Computed values

With PW91, we obtain for MgO2Zn [P3m1] an average electron effective mass of 0.26 m_0.